{"compound": "anatase-type O2Sn", "space_group": "#141", "method": "GGA-PBE", "a-axis lattice constant [Å]": 4.056, "unit cell dimension c [Å]": 10.38}
{"compound": "MgO2Zn", "space_group": "#115", "method": "GGA-PBE", "a-axis lattice constant [Å]": 3.282, "unit cell dimension c [Å]": 4.548, "theoretical density [g/cm³]": 4.125, "average nearest-neighbor distance [Å]": 1.991, "average distance d_avg from Mg to the 4 nearest atoms [Å]": 1.986}